## Sn₂Ru [I4/mcm], Rh_{Ru}, 1 out of 8
HSE06 hybrid DFT results
energy of substitution: -1.05 eV

## WTaN [P4/nmm]
DFT (PBEsol) results
density of states N(E) averaged over approximately EF ± 0.4 eV: 0.272 states/eV per atom
VRH shear modulus G: 191.9 GPa
E_Hill: 485.5 GPa
C11: 606.2 GPa
C12: 233.9 GPa
C13: 206.9 GPa

## Ni₅CuSb₂ [I4/mmm]
MACE-MPA-0 (machine-learned potential) results
ΔHf: -0.10 eV/atom

## Ag5Cu [P4/mmm], (110) surface, 6.0 Å film
HISS results
remark: doubtful
density of states N(E) averaged over approximately EF ± 0.2 eV: 0.292 states/eV per atom

## Ni₂Pt [Cmcm]
r2SCAN+rVV10 results
remark: doubtful: it includes the strain energy of another functional's geometry
ΔHf: -0.09 eV/atom

## MoZrSe₃Te [P3m1], P_{Se} (site 3 of 3), 1 out of 12
HSE06 hybrid DFT results
remark: doubtful: it includes the strain energy of another functional's geometry
energy of substitution: 1.48 eV

## SnAgNd [P6₃mc]
HSE06 hybrid DFT results
total magnetic moment per atom: 1.15 μB/atom

## SnPd₄BaP₂ [P4/mmm], Pd_{Sn}⁰, 32-atom supercell
r2SCAN meta-GGA results
average outward relaxation of the first-neighbor shell around the defect: -0.021 Å
max. displacement of host atoms: 0.048 Å

## Fe4Pd5 [I4/mmm]
optB88-vdW results
density of states N(E) averaged over approximately EF ± 0.2 eV: 1.016 states/eV per atom
spin polarization around the Fermi energy: -65.25 %
maximum spin magnetic moment on a single atom: 2.869 μ_B

## ordered Ta₀.₅Nb₀.₅P [Pc], Nbᵢ⁰, vs. pure elements, 32 atoms/cell
DFT (PBEsol) results
remark: doubtful: a label or description may not fit the structure that was computed
E_f: 6.98 eV

## Ru2Pt3 [R-3m], (10-11) surface, 4.7 Å film
v2-sregTM results
electron work function: 5.23 eV

## Zn₆Cu₂Mn [C2/m]
r2SCAN meta-GGA results
remark: not the ground state
a-axis length: 11.32 Å
lattice parameter b: 3.780 Å
cell parameter along the c axis: 5.948 Å
crystal density: 7.918 g/cm^3
mean distance to the closest neighbouring atom: 2.611 Å
angle between the a and c axes of the conventional cell: 108.8 degrees

## Bi₃Y₄ [I4̄3d], Sb_{Bi}, 1 out of 12
HSE06 hybrid DFT results
density of states N(E) averaged over approximately EF ± 0.4 eV: 0.847 states/eV per atom

## SnCd₂S₂Se [P3m1], As_{Se}, 1 out of 4
HSE06 hybrid DFT results
calculated energy gap between occupied and unoccupied states: 0.000 eV

## wurtzite-stannite HgCu₂GeS₄, Si_{Ge}, 1 out of 4
DFT-LDA results
remark: doubtful: it includes the strain energy of another functional's geometry
energy of substitution: -0.90 eV

## Li₂BF₅ [I4₁/amd], V_{B}⁰, 32-atom supercell
r2SCAN meta-GGA results
remark: doubtful: the cell, or its vacuum, may be too small for this result
calculated widest DOS gap near the Fermi level EF: 7.098 eV
calculated energy gap between occupied and unoccupied states: 0.000 eV

## ordered Rb₀.₅Na₀.₅PbAs [P3m1]
AM05 results
remark: doubtful
electron effective mass m*: 0.33 m0

## α-PbO2-type SnO₂ [Pbcn], Y_{Sn}, 1 out of 8
MACE-MPA-0 (machine-learned potential) results
energy of substitution: -3.37 eV

## Ir₂Ti₂Ca(100) surface [I4/mmm], film thickness 4.2 Å
TASK results
density of states N(E) averaged over approximately EF ± 0.2 eV: 0.606 states/eV per atom

## InSbSSe2 [P3m1], sheet, 2 layers
revTPSS results
calculated Eg (direct): 0.747 eV

## La2Zn2In [P4/mbm], neutral In vacancy, 30-atom cell
r2SCAN+D3(BJ)+SOC results
density of states N(E) averaged over approximately EF ± 0.4 eV: 0.774 states/eV per atom

## InCd₂NaS₄(100) surface [I4̄2m], film thickness 12.1 Å
PET-OMAD-S (machine-learned potential) results
surface energy σ: 0.56 J/m^2

## Zr₂Hf₄CO₂ [C2/m]
r2SCAN meta-GGA results
average distance between Zr and its 3 nearest neighbours: 2.302 Å
average distance between Hf and its 3 nearest neighbours: 2.272 Å

## Al₂CuPd₆ [Fmmm]
DFT-LDA results
density of states N(E) averaged over approximately EF ± 0.2 eV: 0.344 states/eV per atom